First-principles data

* brookite TiO2(111) (Pbca, free-standing slab, 6 cation layers), pristine surface, indexed using lattice parameters 9.2, 5.4 and 5.1 Å: LDA on r²SCAN+rVV10 geometries (remark: not checked against measurements; these methods wrongly put other TiO2 phases below rutile) energy relative to the bulk rutile (P42/mnm) phase 182.9 meV per cation, energy of the crystal that it was cut from relative to the bulk rutile (P42/mnm) phase -31.7 meV per cation
* bulk α-PbO2-type (Pbcn) GeO2: LDA on r²SCAN+rVV10 geometries (remark: not checked against measurements) energy relative to the bulk rutile (P42/mnm) phase 91.3 meV per cation